Simulation summary

Within DFT (r2SCAN), Ga5Cu2La5 (C2/m) is found to have a Ga 4s electron count per atom (filled states) of 1.2, an occupied Ga 4s band center relative to the Fermi level of -6.00 eV, a Ga 4p electron count per atom (filled states) of 2.2 and an occupied Ga 4p band center relative to the Fermi level of -1.50 eV.

Within DFT (r2SCAN), AlPdSr (Pbcm) is found to have a Pd 4d electron count per atom (filled states) of 9.5, an occupied Pd 4d band center relative to the Fermi level of -3.46 eV, an Al 3p electron count per atom (filled states) of 2.5 and an occupied Al 3p band center relative to the Fermi level of -2.58 eV.

Within DFT (r2SCAN), Ge2Ta2O7 (Cmc2_1) is found to have a Ge 4s electron count per atom (filled states) of 1.7, a mean energy of the filled germanium 4s states measured from the valence band edge of -4.45 eV, a Ge 4p electron count per atom (filled states) of 1.1, a mean energy of the filled germanium 4p states measured from the valence band edge of -3.48 eV, a Ta 5d electron count per atom (filled states) of 2.3 and a mean energy of the filled tantalum 5d states measured from the valence band edge of -4.77 eV.

Within DFT (r2SCAN), InCu2Ba2 (C2/c) is found to have an In 5p electron count per atom (filled states) of 3.1 and an occupied In 5p band center relative to the Fermi level of -1.45 eV.

Within DFT (r2SCAN), RhNiCoCr (Pmmm) is found to have a Cr 3d electron count per atom (filled states) of 5.0, an occupied Cr 3d band center relative to the Fermi level of -2.61 eV, a Co 3d electron count per atom (filled states) of 7.6, an occupied Co 3d band center relative to the Fermi level of -2.96 eV, a Ni 3d electron count per atom (filled states) of 8.8 and an occupied Ni 3d band center relative to the Fermi level of -2.22 eV.

Sn3Y (I4/mmm) was studied in DFT (r2SCAN), where its Y 4d electron count per atom (filled states) equals 2.3, its occupied Y 4d band center relative to the Fermi level equals -2.52 eV, its Sn 5s electron count per atom (filled states) equals 1.5, its occupied Sn 5s band center relative to the Fermi level equals -7.05 eV, its Sn 5p electron count per atom (filled states) equals 2.5 and its occupied Sn 5p band center relative to the Fermi level equals -3.06 eV.

Ni5Eu (P6/mmm) was studied in DFT (r2SCAN), where its Eu 5d electron count per atom (filled states) equals 2.3, its occupied Eu 5d band center relative to the Fermi level equals -2.96 eV, its Eu 4f electron count per atom (filled states) equals 6.7, its occupied Eu 4f band center relative to the Fermi level equals -0.48 eV, its Ni 3d electron count per atom (filled states) equals 8.8 and its occupied Ni 3d band center relative to the Fermi level equals -1.97 eV.

Within DFT (r2SCAN), Sc2Nd2BaO7 (P4_2/mnm) is found to have a Ba 5p electron count per atom (filled states) of 5.9, a mean energy of the filled barium 5p states measured from the valence band edge of -10.64 eV, a Nd 5d electron count per atom (filled states) of 1.2, a mean energy of the filled neodymium 5d states measured from the valence band edge of -2.03 eV, a Sc 3d electron count per atom (filled states) of 1.2 and a mean energy of the filled scandium 3d states measured from the valence band edge of -2.14 eV.

Au3Cs6HBr2 (C2/m) was studied in r²SCAN+rVV10, where its Cs 5p electron count per atom (filled states) equals 6.0, its mean energy of the filled cesium 5p states measured from the valence band edge equals -8.07 eV, its Au 5d electron count per atom (filled states) equals 10, its mean energy of the filled gold 5d states measured from the valence band edge equals -1.78 eV, its H 1s electron count per atom (filled states) equals 1.6 and its mean energy of the filled hydrogen 1s states measured from the valence band edge equals -0.10 eV.

V2NiO6 (C2/m) was studied in r²SCAN+U, where its Ni 3d electron count per atom (filled states) equals 8.1, its mean energy of the filled nickel 3d states measured from the valence band edge equals -2.65 eV, its V 3d electron count per atom (filled states) equals 2.9, its mean energy of the filled vanadium 3d states measured from the valence band edge equals -3.50 eV, its O 2p electron count per atom (filled states) equals 4.8 and its mean energy of the filled oxygen 2p states measured from the valence band edge equals -2.67 eV.

Within DFT (r2SCAN), AlPt2Ca (P6_3/mmc) is found to have a Pt 5d electron count per atom (filled states) of 9.3, an occupied Pt 5d band center relative to the Fermi level of -3.23 eV, an Al 3p electron count per atom (filled states) of 2.2 and an occupied Al 3p band center relative to the Fermi level of -3.72 eV.

Co2Ho3Ge4 (C2/m) was studied in DFT (r2SCAN), where its Ge 4p electron count per atom (filled states) equals 3.0 and its occupied Ge 4p band center relative to the Fermi level equals -3.12 eV.

Within DFT (r2SCAN), Pd4AuBi (C2/m) is found to have a Bi 6p electron count per atom (filled states) of 3.0 and an occupied Bi 6p band center relative to the Fermi level of -4.50 eV.

K2NpW3O12 (R-3m) was studied in r²SCAN+U, where its W 5d electron count per atom (filled states) equals 2.9, its mean energy of the filled tungsten 5d states measured from the valence band edge equals -5.31 eV, its O 2p electron count per atom (filled states) equals 4.8 and its mean energy of the filled oxygen 2p states measured from the valence band edge equals -3.43 eV.

PuTlKBr6 (P-31c) was studied in r²SCAN+U, where its Pu 5f electron count per atom (filled states) equals 4.9, its mean energy of the filled plutonium 5f states measured from the valence band edge equals -2.10 eV, its Br 4p electron count per atom (filled states) equals 5.3 and its mean energy of the filled bromine 4p states measured from the valence band edge equals -1.52 eV.

Ba3Zn3In8 (Immm) was studied in DFT (r2SCAN), where its In 5p electron count per atom (filled states) equals 2.5 and its occupied In 5p band center relative to the Fermi level equals -2.56 eV.

Y2Au3Al5 (Ibam) was studied in DFT (r2SCAN), where its Y 4d electron count per atom (filled states) equals 2.1, its occupied Y 4d band center relative to the Fermi level equals -2.23 eV, its Au 5d electron count per atom (filled states) equals 9.5, its occupied Au 5d band center relative to the Fermi level equals -5.82 eV, its Al 3p electron count per atom (filled states) equals 2.4 and its occupied Al 3p band center relative to the Fermi level equals -3.41 eV.

SrPd3S4 (Pm-3n) was studied in DFT (r2SCAN), where its Pd 4d electron count per atom (filled states) equals 8.9, its occupied Pd 4d band center relative to the Fermi level equals -2.40 eV, its S 3p electron count per atom (filled states) equals 4.7 and its occupied S 3p band center relative to the Fermi level equals -2.93 eV.

Within r²SCAN+rVV10, HgRb2Se2 (Ibam) is found to have a Rb 4p electron count per atom (filled states) of 6.0, a mean energy of the filled rubidium 4p states measured from the valence band edge of -10.70 eV, a Hg 5d electron count per atom (filled states) of 10, a mean energy of the filled mercury 5d states measured from the valence band edge of -6.18 eV, a Se 4p electron count per atom (filled states) of 5.2 and a mean energy of the filled selenium 4p states measured from the valence band edge of -1.14 eV.

TaV2Sb (Ama2) was studied in DFT (r2SCAN), where its Sb 5p electron count per atom (filled states) equals 3.6 and its occupied Sb 5p band center relative to the Fermi level equals -4.56 eV.

Y6CO3N2 (C2/m) was studied in DFT (r2SCAN), where its N 2p electron count per atom (filled states) equals 4.1 and its occupied N 2p band center relative to the Fermi level equals -3.93 eV.

La4ON3 (Pm-3m) was studied in DFT (r2SCAN), where its N 2p electron count per atom (filled states) equals 4.0 and its occupied N 2p band center relative to the Fermi level equals -2.48 eV.

Within DFT (r2SCAN), CuLiNaH3 (P2_1/m) is found to have a Cu 3d electron count per atom (filled states) of 9.8, a mean energy of the filled copper 3d states measured from the valence band edge of -2.16 eV, a H 1s electron count per atom (filled states) of 1.5 and a mean energy of the filled hydrogen 1s states measured from the valence band edge of -3.47 eV.

Within r²SCAN+rVV10, C10H10N4 (P21212) is found to have a C 2p electron count per atom (filled states) of 2.7, a mean energy of the filled carbon 2p states measured from the valence band edge of -4.97 eV, a H 1s electron count per atom (filled states) of 0.7, a mean energy of the filled hydrogen 1s states measured from the valence band edge of -5.20 eV, a N 2p electron count per atom (filled states) of 3.5 and a mean energy of the filled nitrogen 2p states measured from the valence band edge of -3.52 eV.

GaPdY4 (C2/c) was studied in DFT (r2SCAN), where its Y 4d electron count per atom (filled states) equals 2.0, its occupied Y 4d band center relative to the Fermi level equals -1.45 eV, its Pd 4d electron count per atom (filled states) equals 9.2, its occupied Pd 4d band center relative to the Fermi level equals -3.74 eV, its Ga 4s electron count per atom (filled states) equals 1.2 and its occupied Ga 4s band center relative to the Fermi level equals -6.23 eV.

BiSn5In4 (P4/mmm) was studied in DFT (r2SCAN), where its Sn 5p electron count per atom (filled states) equals 2.2, its occupied Sn 5p band center relative to the Fermi level equals -3.13 eV, its Bi 6s electron count per atom (filled states) equals 1.9, its occupied Bi 6s band center relative to the Fermi level equals -10.92 eV, its Bi 6p electron count per atom (filled states) equals 3.0 and its occupied Bi 6p band center relative to the Fermi level equals -2.96 eV.

Within DFT (r2SCAN), BiMg2H (Pnma) is found to have a Bi 6s electron count per atom (filled states) of 1.9, a mean energy of the filled bismuth 6s states measured from the valence band edge of -10.64 eV, a Bi 6p electron count per atom (filled states) of 4.9, a mean energy of the filled bismuth 6p states measured from the valence band edge of -2.01 eV, a H 1s electron count per atom (filled states) of 1.7 and a mean energy of the filled hydrogen 1s states measured from the valence band edge of -5.03 eV.

Within DFT (r2SCAN), LiLuW2O8 (P2/c) is found to have a Lu 5d electron count per atom (filled states) of 1.1, a mean energy of the filled lutetium 5d states measured from the valence band edge of -3.04 eV, a Lu 4f electron count per atom (filled states) of 14, a mean energy of the filled lutetium 4f states measured from the valence band edge of -1.57 eV, a W 5d electron count per atom (filled states) of 3.0 and a mean energy of the filled tungsten 5d states measured from the valence band edge of -3.94 eV.

Sr3RbBr7 (C2/m) was studied in r²SCAN+rVV10, where its Rb 4p electron count per atom (filled states) equals 6.0, its mean energy of the filled rubidium 4p states measured from the valence band edge equals -9.54 eV, its Br 4p electron count per atom (filled states) equals 5.8 and its mean energy of the filled bromine 4p states measured from the valence band edge equals -1.36 eV.

Rh5RuLa8 (I-4) was studied in DFT (r2SCAN), where its La 5d electron count per atom (filled states) equals 2.1, its occupied La 5d band center relative to the Fermi level equals -2.05 eV, its La 4f electron count per atom (filled states) equals 0.2, its occupied La 4f band center relative to the Fermi level equals -1.81 eV, its Ru 4d electron count per atom (filled states) equals 7.5 and its occupied Ru 4d band center relative to the Fermi level equals -1.62 eV.

Sc7GaI12 (R-3) was studied in r²SCAN+rVV10, where its I 5p electron count per atom (filled states) equals 5.3 and its mean energy of the filled iodine 5p states measured from the valence band edge equals -4.35 eV.

Within DFT (r2SCAN), CuRh2Ni9 (P4/mmm) is found to have a Ni 3d electron count per atom (filled states) of 8.8, an occupied Ni 3d band center relative to the Fermi level of -2.29 eV, a Rh 4d electron count per atom (filled states) of 8.4, an occupied Rh 4d band center relative to the Fermi level of -3.19 eV, a Cu 3d electron count per atom (filled states) of 9.7 and an occupied Cu 3d band center relative to the Fermi level of -3.00 eV.